Computed values

O⁻ production by DEA to gas-phase PtO<sub>3</sub> with PtO<sub>2</sub> as the neutral fragment was studied in CCSD(T)//ωB97X-D3(BJ) (remark: not checked against measurements; some of this molecule's thresholds have a large triples correction), where its thermodynamic threshold (T = 0 K) equals 0.64 eV. Within B2GP-PLYP-D3(BJ)//ωB97X-D3(BJ), the gas-phase dissociative ionization e⁻ + Zn(NEtMe)2 → Zn(NEtMe) + NEtMe⁺ (rearranged) + 2 e⁻ (remark: not checked against measurements) is found to have a thermodynamic threshold (T = 0 K) of 8.24 eV. the gas-phase dissociative ionization e⁻ + Ge(OEt)3 → Ge(OEt)2⁺ (rearranged) + OEt + 2 e⁻ was studied in PBE0-D3(BJ)//ωB97X-D3(BJ) (remark: not checked against measurements; a structure keeps a stray imaginary mode), where its thermodynamic threshold (T = 0 K) equals 9.84 eV. F⁺ fragment ion production via e⁻ + SFCl → SCl + F⁺ + 2e⁻ in the gas phase was studied in PBE0-D3(BJ)//ωB97X-D3(BJ) (remark: not checked against measurements), where its thermodynamic threshold (T = 0 K) equals 20.86 eV. the gas-phase dissociative ionization e⁻ + BaMe2 → BaMe + CH3⁺ + 2 e⁻ was studied in B2GP-PLYP-D3(BJ)//ωB97X-D3(BJ) (remark: not checked against measurements), where its thermodynamic threshold (T = 0 K) equals 11.69 eV. the gas-phase DEA reaction OsBr<sub>2</sub> + e⁻ → OsBr⁻ + Br was studied in ωB97M-V//ωB97X-D3(BJ) (remark: not checked against measurements; includes a large, rough spin-orbit shift), where its thermodynamic threshold (T = 0 K) equals 1.78 eV. the gas-phase dissociative ionization e⁻ + WF5(OtBu) → WF4(OtBu)⁺ (as loosely held pieces) + F + 2 e⁻ was studied in B2GP-PLYP-D3(BJ)//ωB97X-D3(BJ) (remark: not checked against measurements), where its thermodynamic threshold (T = 0 K) equals 11.95 eV. O⁺ fragment ion production via e⁻ + PtOBr<sub>2</sub> → PtBr<sub>2</sub> + O⁺ + 2e⁻ in the gas phase was studied in PBE0-D3(BJ)//ωB97X-D3(BJ) (remark: not checked against measurements; a ground state's spin is unsure), where its thermodynamic threshold (T = 0 K) equals 16.39 eV.